First-principles data

compound & case & theory & remark & result \\
\hline
dissociation of adsorbed N$_{2}$H$_{4}$ into adsorbed NH$_{2}$NH and H on C$_{6}$H$_{6}$-precovered Mo(110) (1.1 C$_{6}$H$_{6}$ per nm²) & supercell area of 1.75 nm² & rev-vdW-DF2 & this method missed its lab check on clean surfaces' barriers & forward barrier E$_{a}$,fwd, referenced to the adsorbed reactant 0.46 eV; reverse E$_{a}$ relative to isolated adsorbed products 1.85 eV \\
decomposition of adsorbed Co(CH$_{2}$CCH$_{2}$)(CO)$_{2}$ to adsorbed Co(CH$_{2}$CCH$_{2}$)(CO) and adsorbed CO on the Co(0001) surface & - & optB88-vdW//rev-vdW-DF2 & the same calculation in rev-vdW-DF2 missed its lab check; the saddle has no imaginary mode on a rigid slab; an earlier saddle may be higher & forward barrier E$_{a}$,fwd, referenced to the adsorbed reactant 0.02 eV \\
reaction NiCp(NO)* → Ni(NO)* + (Cp)* on Al/Ni-terminated NiAl(110) precovered with 4.3 C2H5 per nm² & supercell area of 0.94 nm² & rev-vdW-DF2 & this method missed its lab check on clean surfaces' barriers; the layer rearranges into a higher form than its reference, and a lower one may exist; a lower path may have been missed; only an estimate, as no saddle converged & forward barrier E$_{a}$,fwd, referenced to the adsorbed reactant 2.11 eV; TS energy vs. gas-phase reactant 0.45 eV \\
reaction Ti(CH3CH(CH2)O)(CH3CH(CH3)O)* → Ti(CH3CH(CH3)O)* + CH3CH(CH2)O* on Si/Ti-terminated Ti5Si3(0001) & - & rev-vdW-DF2 & this method missed its lab check; the program warned about an electronic state & forward barrier E$_{a}$,fwd, referenced to the adsorbed reactant 1.60 eV \\
bond-breaking step that turns adsorbed CH$_{3}$CH into adsorbed CH$_{3}$C plus hydrogen adatom on Hf/N-terminated HfN(100) & - & rev-vdW-DF2 & this method missed its lab check & forward barrier E$_{a}$,fwd, referenced to the adsorbed reactant 1.30 eV \\
the reaction CCHCO* → CHC* + CO* on Ir(100) & - & rev-vdW-DF2 & this method missed its lab check & forward barrier E$_{a}$,fwd, referenced to the adsorbed reactant 0.25 eV \\
the reaction SiH2I2* → SiHI2* + H* on Si-terminated tetragonal WSi2(112) precovered with 14.5 F per nm² & 1.24 nm² cell & RPBE//rev-vdW-DF2 & the surface itself rearranges; the layer rearranges into a lower form than its reference; the layer has a lower arrangement that the search missed; counts from the reactant's rearranged layer; may include a further rebuilding of the surface; only an estimate, as no saddle converged; the reactant is unbound in this method, so this means little & forward barrier E$_{a}$,fwd, referenced to the adsorbed reactant 2.25 eV \\
reaction HCOOH* → HCO* + OH* on Ru(10-15) precovered with 2.2 tmm per nm² & 1.35 nm² cell, tmm: trimethylenemethane & optB88-vdW//rev-vdW-DF2 & the same calculation in rev-vdW-DF2 missed its lab check on clean surfaces' barriers; the layer rearranges into a lower form than its reference; an adsorbed state may be short-lived; the layer has a lower arrangement that the search missed; counts from the reactant's rearranged layer; the search may have missed a lower arrangement of the layer & forward barrier E$_{a}$,fwd, referenced to the adsorbed reactant 0.45 eV \\
the reaction RhCl(CO)2* → RhCl(CO)* + CO* on Rh(211) precovered with 7.5 CH3 per nm² & 1.07 nm² cell & optB88-vdW//rev-vdW-DF2 & the same calculation in rev-vdW-DF2 missed its lab check on clean surfaces' barriers; the layer rearranges into a higher form than its reference, and a lower one may exist & forward barrier E$_{a}$,fwd, referenced to the adsorbed reactant 0.45 eV; TS energy vs. gas-phase reactant -1.25 eV; transition-state destabilization relative to the clean surface, both energies referenced to the gas (positive = less stable) 3.02 eV \\
reaction Cu(Me-amd)* → Cu(CH3NC(CH3)NCH2)* + H* on Al-terminated θ-CuAl2(001) precovered with 16.4 H per nm² & 1.46 nm² cell, Me-amd: N,N'-dimethylacetamidinate & rev-vdW-DF2 & this method missed its lab check on clean surfaces' barriers; the surface itself rearranges; the layer rearranges into a higher form than its reference, and a lower one may exist; an adsorbed state may be short-lived; it may split as it lands; the barrier may be too high, as the path starts above the reactants' lowest state; the search may have missed a lower arrangement of the layer; may include a further rebuilding of the surface & forward barrier E$_{a}$,fwd, referenced to the adsorbed reactant 1.41 eV \\
decomposition of SiBrCl$_{3}$* into SiBrCl$_{2}$* and Cl* over Si/Ti-terminated TiSi$_{2}$(131) in the C54 phase (lattice constants ordered a < b < c) & - & rev-vdW-DF2 & this method missed its lab check & forward barrier E$_{a}$,fwd, referenced to the adsorbed reactant 0.03 eV; TS energy vs. gas-phase reactant -0.90 eV \\
reaction MoH2Cp2* → MoH2(Cp)* + (Cp)* on Mo/N-terminated β-Mo2N(001) & - & rev-vdW-DF2 & this method missed its lab check; an adsorbate's ring lies on the surface, and has nearly left its metal; it probably has a faster way to split & forward barrier E$_{a}$,fwd, referenced to the adsorbed reactant 0.12 eV \\